r2SCAN meta-GGA gives Ga5Ru6Zr (Cmmm) a bulk modulus B of 216 GPa. r2SCAN meta-GGA gives Pd2Pt2Cu (Immm) a bulk modulus B of 211 GPa. r2SCAN meta-GGA predicts that SrSiB2O6 (R-3) has a bulk modulus B of 129 GPa. r2SCAN meta-GGA gives BaHfF6 (Cmme) a bulk modulus B of 63.5 GPa. r2SCAN meta-GGA predicts that Lu5Si3O (I4/mcm) has a bulk modulus B of 77.2 GPa. r2SCAN meta-GGA predicts that Ba2IrO4 (I41/acd) has a bulk modulus B of 117 GPa. r2SCAN meta-GGA predicts that Tl2Zn(SO4)2·6H2O (P21/c) has a bulk modulus B of 28.4 GPa. r2SCAN meta-GGA predicts that Nb4TiS8 (P63/mmc) has a bulk modulus B of 83.0 GPa.